First-principles data

NiAs-type magnesium telluride (space group P63/mmc, hexagonal), As dopant on a Te site, 1 of 24 replaced
functional: TM
remark: doubtful: it includes the strain energy of another functional's geometry
substitution energy: 1.59 eV

In3Ga5Se6S2 (space group Pm), Zn substituting for Ga (site 4 of 5), 1 in 10
functional: r2SCAN+D3(BJ)
lattice constant a: 6.654 Å
lattice constant b: 3.832 Å
lattice constant c: 15.95 Å
mean distance from the doped site to its 4 nearest neighbours: 2.435 Å
change in volume per atom: -1.061 %

Sr2Au3Ga (space group Pmm2, orthorhombic), neutral vacant Au site (next to 1 Au and 2 Ga), 24-atom host supercell, chemical potentials taken from the elemental phases
functional: HSE06
remark: doubtful: it includes the strain energy of another functional's geometry
formation energy: 1.37 eV

TiTaMo3 (space group Fmm2, orthorhombic), (010) facet, film thickness 6.8 Å
functional: N12
work function: 4.44 eV

V3Cu2 (space group I4/mmm, tetragonal), Zn dopant on a Cu site, 1 of 10 replaced
functional: r²SCAN
substitution energy: -0.13 eV

stannite Ag2CdSnS4, As dopant on a S site, 1 of 16 replaced
functional: PBEsol
substitution energy: 1.38 eV

HgGeF6 (space group R-3, rhombohedral), Zn dopant on a Hg site, 1 of 4 replaced
functional: vdW-DF3-opt1
calculated widest gap near the Fermi level: 2.828 eV
calculated gap between filled and empty levels: 2.828 eV

AlB2-type chromium diboride
functional: PBEsol+DMFT
largest lasting moment of a d shell in the paramagnet: 1.043 μB
largest instantaneous moment of a d shell: 2.144 μB

CaScB4 (space group P6/mmm), (11-20) surface, 4.8 Å film
functional: r²SCAN
mean distance to the nearest neighbour: 1.992 Å
distance between the film's outermost nuclei: 3.831 Å
shortest distance between two atoms: 1.662 Å

Ru2Pt2NiAl5 (space group P4/mmm, tetragonal), (110) facet, film thickness 4.3 Å
functional: optPBE-vdW
remark: doubtful
density of states within about 0.2 eV of the Fermi level: 0.746 states/eV per atom

YGe (space group I41/amd, tetragonal), (001) facet, film thickness 10.6 Å
functional: MVS
work function: 2.34 eV

Li2BaMg2Si2 (space group R-3m, rhombohedral), (10-10) facet, film thickness 6.5 Å
functional: rMS-RPBEl
work function: 2.98 eV